Computed values

- BrF2IRa2 (space group P4mm, no. 99): r²SCAN+rVV10 average Ra Bader charge 1.66 e, average I Bader charge -0.75 e, average Br Bader charge -0.81 e, average F Bader charge -0.88 e
- LaHfPd6 (space group P4/mmm): r2SCAN average La Bader charge 1.45 e, average Hf Bader charge 1.84 e, average Pd Bader charge -0.55 e
- C3H8ON2 (space group P21212, no. 18): r²SCAN+rVV10 average C Bader charge 0.91 e, average H Bader charge 0.15 e, average O Bader charge -1.30 e, average N Bader charge -1.31 e
- NbNi9Cu2 (space group P4/mmm): r2SCAN average Nb Bader charge 1.29 e, average Ni Bader charge -0.15 e, average Cu Bader charge 0.04 e